At the vdW-DF level, a neutral Ge vacancy (site 2 of 2) in Ge2BiGaTe5 (space group R3m) (36-atom cell) shows a DOS within ~0.4 eV of EF of 0.367 states/eV per atom. At the DFT (LDA) level, Sn substituting for Al in AlB2 (space group P6/mmm) (1 in 8) shows a DOS within ~0.4 eV of EF of 0.148 states/eV per atom. At the WC level, Mo3W3Si2 (space group R32) shows a DOS within ~0.4 eV of EF of 0.459 states/eV per atom and an enthalpy of mixing ΔH_mix from the Pm-3n end members Mo3Si and W3Si of -3.306 meV per atom. At the r2SCAN-L level, the point defect Ga(Si) (next to 6 Co, 1 Mo and 6 Si) in MoCo3Si4 (space group R3) (1/16 substitution) shows a DOS within ~0.4 eV of EF of 0.758 states/eV per atom. According to DFT-HSE06, a neutral La vacancy in CaLaSe2 (space group P4/mmm) (32-atom cell) has a DOS within ~0.4 eV of EF of 0.234 states/eV per atom. According to r2SCAN+D3(BJ), the neutral point defect V(Cu) in MgCu2Zn10 (space group P-1) (calculated in a cell of 26 atoms) has a DOS within ~0.4 eV of EF of 0.287 states/eV per atom. At the DFT-HSE06 level, Cd substituting for Fe in FePt2Ni (space group P4/mmm) (1 in 8) shows a DOS within ~0.4 eV of EF of 0.260 states/eV per atom, a spin polarization ratio near the Fermi energy of -28.80 %, a total magnetization of the cell of 39.41 Bohr magnetons and a maximum local spin moment of 3.751 Bohr magnetons. According to DFT (LDA), the point defect Al(Mg) (next to 12 Mg) in Mg14CuBi (space group P-6m2) (doped with 7.14% aluminum) has a DOS within ~0.4 eV of EF of 0.405 states/eV per atom. According to DFT-HSE06, the neutral point defect V(Ga) in La2PtGa (space group P21/m) (calculated in a cell of 32 atoms) has a DOS within ~0.4 eV of EF of 0.708 states/eV per atom. According to DFT-PBEsol, Pd2CuAl (space group Pmmm) (remark: doubtful: it relaxed to a cell whose proportions differ from the given one's by over 8%) has a DOS within ~0.4 eV of EF of 0.280 states/eV per atom, a Voigt–Reuss–Hill shear modulus of 52.53 GPa, a VRH-averaged elastic modulus E of 143.7 GPa, a ν_VRH of 0.367, an isotropic aggregate VP of 5.167 km s⁻¹ and a vt (polycrystal) of 2.365 km s⁻¹. According to DFT-r2SCAN, the neutral point defect Sb(Hf) (4-fold site) in Hf5Sb3 (space group Fmmm) (calculated in a cell of 32 atoms) has a DOS within ~0.4 eV of EF of 0.425 states/eV per atom. According to MVS, Fe substituting for Mn in Sc2TiMnSi2 (space group P-4m2) (1 in 4) (remark: doubtful) has a DOS within ~0.4 eV of EF of 0.666 states/eV per atom, a spin polarization ratio near the Fermi energy of -11.76 %, a total magnetization of the cell of 5.561 Bohr magnetons and a maximum local spin moment of 3.293 Bohr magnetons. According to DFT-PBEsol, the neutral point defect V(N) (site 3 of 3) in Hf3Zr2C2N3 (space group I4mm) (calculated in a cell of 50 atoms) has a DOS within ~0.4 eV of EF of 0.261 states/eV per atom. According to HSEsol, the neutral point defect V(La) (14-fold site) in La5Ag2Sn (space group I4/mcm) (calculated in a cell of 32 atoms) has a DOS within ~0.4 eV of EF of 0.994 states/eV per atom. According to DFT-PBEsol, the point defect Zn(Ni) (site 3 of 5) in Ni12Sn3Bi (space group P4/mmm) (doped with 4.17% zinc) has a DOS within ~0.4 eV of EF of 0.638 states/eV per atom. At the DFT-PBEsol level, the point defect Mo(Ru) (site 4 of 5) in Ru5Co3 (space group P3m1) (doped with 5% molybdenum) shows a DOS within ~0.4 eV of EF of 1.054 states/eV per atom, a spin polarization ratio near the Fermi energy of -4.77 %, a total magnetization of the cell of 12.94 Bohr magnetons and a maximum local spin moment of 1.416 Bohr magnetons. According to r2SCAN+SOC, the neutral point defect V(Pt) (12-fold site) in CaPt3P (space group C2/m) (calculated in a cell of 30 atoms) has a DOS within ~0.4 eV of EF of 0.354 states/eV per atom. According to DFT (LDA), Zr3Fe2Cu (space group P4/mmm) (remark: doubtful: the average over energy may be far from the value at the Fermi level itself, and can even change the other way) has a DOS within ~0.4 eV of EF of 0.879 states/eV per atom. According to GFN1-xTB (tight binding), the point defect Zr(Nb) in 1T-niobium(IV) selenide (doped with 25% zirconium) (remark: doubtful: it relaxed to a cell whose proportions differ from the given one's by over 8%) has a DOS within ~0.4 eV of EF of 1.100 states/eV per atom. At the AM05 level, Cu3NiTe3Se (space group R3m) shows a DOS within ~0.4 eV of EF of 0.728 states/eV per atom and an enthalpy of mixing ΔH_mix from the P-43m end members Cu3NiTe4 and Cu3NiSe4 of -7.084 meV per atom. According to r2SCAN+SOC, Sr3Pd4Sb4 (space group Pmmm) has a DOS within ~0.4 eV of EF of 0.306 states/eV per atom. According to r2SCAN+D3(BJ)-ATM+SOC, InBPAs (space group Pmm2) has a DOS within ~0.4 eV of EF of 0.059 states/eV per atom. At the DFT-PBEsol level, LaNiGeN (space group P4/nmm) shows a DOS within ~0.4 eV of EF of 0.451 states/eV per atom. According to DFT-PBEsol, a neutral Se vacancy (site 1 of 2) in Cr4SnSe8 (space group R-3m) (26-atom cell) has a DOS within ~0.4 eV of EF of 0.378 states/eV per atom, a spin polarization ratio near the Fermi energy of 79.32 %, a total magnetization of the cell of 22.16 Bohr magnetons and a maximum local spin moment of 2.912 Bohr magnetons. According to HSE03, Ni5In2Sn (space group Cmmm) (remark: doubtful: the average over energy may be far from the value at the Fermi level itself, and can even change the other way) has a DOS within ~0.4 eV of EF of 0.426 states/eV per atom. At the WC level, Zr6Ru5Pd (space group Immm) shows a DOS within ~0.4 eV of EF of 0.596 states/eV per atom. According to optB88-vdW, the neutral point defect Au(In) (site 2 of 3) in Pd4AuIn3 (space group P4/mmm) (calculated in a cell of 32 atoms) has a DOS within ~0.4 eV of EF of 0.360 states/eV per atom. At the HISS level, V5Al2C3 (space group R-3m) shows a DOS within ~0.4 eV of EF of 0.364 states/eV per atom. At the DFT (LDA) level, CaMg2Pd9 (space group P4/mmm) shows a DOS within ~0.4 eV of EF of 0.843 states/eV per atom. According to r2SCAN+SOC, W2Ru3Co3 (space group P-6m2) has a DOS within ~0.4 eV of EF of 0.822 states/eV per atom. At the DFT-r2SCAN level, W substituting for Mo (site 2 of 3) in Mo5Ir4Rh (space group P4/mmm) (20% W) shows a DOS within ~0.4 eV of EF of 0.550 states/eV per atom. According to rev-vdW-DF2, SrNiCuGa (space group R3m) has a DOS within ~0.4 eV of EF of 0.549 states/eV per atom.